At the HSE06 level, Fe substituting for Bi (site 1 of 2) in La4Bi3Te (space group I4/mmm) (1 in 12) (remark: doubtful: a missing or small moment may come from starting with too little spin, or none) shows an electronic density of states near the Fermi level (within about 0.4 eV) of 0.276 states/eV per atom.

At the LDA level, a (110)-oriented surface of orthorhombic CsPbI3 (cesium lead iodide) (space group Cmcm, no. 63) (d_slab = 9.0 Å) shows an electron affinity (EA) of 3.49 eV.

According to r2SCAN, tetragonal CdTe (cadmium telluride) (space group P42/mnm, no. 136) has a lattice parameter a of 7.973 angstrom, a cell parameter along the c axis of 4.672 angstrom, a density ρ of 5.368 g/cm3, an average nearest-neighbor distance of 2.817 angstrom and a shortest interatomic distance of 2.817 angstrom. In the lab, CdTe (zincblende, F-43m) shows a density of 5.87 g/cm³.

According to HSE06, a neutral selenium vacancy in trigonal Sr3SeTe2 (space group P-3m1, no. 164) (24-site supercell, all Δμ = 0 relative to the elemental phases) (remark: doubtful: it includes the strain energy of another functional's geometry) has an E_f of 4.91 eV.

At the MS-B86bl level, a neutral germanium vacancy (next to 4 Si) in monoclinic Ge3Si4C3 (space group Cm, no. 8) (30-site supercell, all Δμ = 0 relative to the elemental phases) (remark: doubtful: it includes the strain energy of another functional's geometry) shows an E_f of 0.03 eV.

According to PBEsol, neutral antisite zinc on the platinum sublattice (5-fold site) in tetragonal Ba2Pt3ZnSi4 (space group P-4m2, no. 115) (30-site supercell, all Δμ = 0 relative to the elemental phases) has an E_f of 1.61 eV.

At the PBEsol level, monoclinic Ba2Al (space group C2/m, no. 12) shows an E_f of -0.07 eV per atom.

At the LDA level, the (10-10) trigonal Hf3C2N surface (space group P-3m1, no. 164) (d_slab = 11.2 Å) shows a computed band gap E_g of 0.00 eV.

At the r2SCAN level, lanthanum at the barium position in tetragonal BaAg2Sn2 (space group I4/mmm, no. 139) (sublattice concentration 1/5) shows an energy of substitution of -0.07 eV.

According to PET-MAD-S 1.6 (machine-learned potential), a neutral ruthenium vacancy in orthorhombic RuRh3Al4 (space group Pmmm, no. 47) (32-site supercell, all Δμ = 0 relative to the elemental phases) has an E_f of 1.80 eV.

At the BEEF-vdW level, orthorhombic Mn2Fe2Pd3Ni (space group F222, no. 22) shows an electronic density of states near the Fermi level (within about 0.4 eV) of 0.950 states/eV per atom, a spin polarisation near the Fermi level of -54.16 % and a highest spin moment of any atom of 3.588 μ_B.

At the HSE06 level, phosphorus at the selenium position in wurtzite magnesium selenide (space group P63mc, no. 186) (sublattice concentration 1/24) (remark: doubtful: it includes the strain energy of another functional's geometry) shows an energy of substitution of 3.22 eV.

At the vdW-DF-C09 level, a (100) film of Pt2Pd2Sn (about 9 Å thick ({100} on the underlying tetragonal axes), with Co for the outermost Pd) shows a net magnetization of 0.30 μB/atom.

According to HISS, tetragonal Nb2CoIrPb2 (space group P-4m2, no. 115) has a bulk modulus K of 181 GPa.

According to r2SCAN, trigonal InAl3As2Sb2 (space group P3m1, no. 156) has a computed band gap E_g of 0.19 eV.

At the r²SCAN+SOC level, monoclinic Cu2InAlS2Se2 (space group C2, no. 5) (remark: doubtful: it includes the strain energy of another functional's geometry) shows an E_f of -0.73 eV per atom.

According to r2SCAN, germanium at the silicon position (site 2 of 3) in monoclinic SiC (silicon carbide) (space group C2, no. 5) (sublattice concentration 1/15) (remark: doubtful: the cells may differ in a second way, such as a distortion that only some of them made, so their differences needn't come from the stated change) has an electronic density of states near the Fermi level (within about 0.4 eV) of 0.149 states/eV per atom.

At the TPSS level, a neutral K vacancy (4-fold site) in K6Fe2O5 (space group Cm) (26-atom cell) (remark: doubtful) shows a computed widest DOS gap near the Fermi level E_F of 0.710 eV.

According to HSE12s, Sc8CS4 (space group R-3m) has a bulk modulus K of 91 GPa.

According to PBEsol, iron at the gallium position (site 2 of 7) in trigonal ordered Ga0.875Al0.125As (space group P3m1, no. 156) (sublattice concentration 1/21) (remark: doubtful: the moment doesn't fit the electron count, so bands are partly filled on this k-mesh) has a computed electronic gap between occupied and empty levels of 0.000 eV.

At the SCAN level, oxygen at the carbon position in tetragonal Hf2Ti2CN3 (space group P4/mmm, no. 123) (sublattice concentration 1/4) shows an electronic density of states near the Fermi level (within about 0.4 eV) of 0.363 states/eV per atom.

At the PBEsol level, triclinic Cd2SiGePAs3 (space group P1, no. 1) shows an electron band mass of 0.04 m₀.

At the HSE06 level, the (11-20) surface of Pd2InGa (space group P63/mmc) (8.3 Å film) shows an electronic density of states near the Fermi level (within about 0.2 eV) of 0.332 states/eV per atom.

According to PBEsol, BaAl4O7 (space group P63/m) has an ε(0) of 9.3.